[r²SCAN] Si dangling bond (backed by two O and one Ge) with added F near the interface of SiO2 on Ge(001), 1.1 Å into the a-SiO2 from interface 2 (remark: one site in one model; shallow levels aren't counted; a lower structure may be missing): most stable charge state over the full Ge bandgap = 0.00 e
[HISS] a Ge dangling bond (backed by two Ge and one O) with added OH near the interface of Al2O3 on Ge(001), 0.8 Å into the Ge from interface 1, the upper (001) face of Ge against Al2O3 (remark: one site in one model; shallow levels aren't counted; a lower structure may be missing; the passivant also bonds to other atoms): most stable charge state over the full Ge bandgap = 0.00 e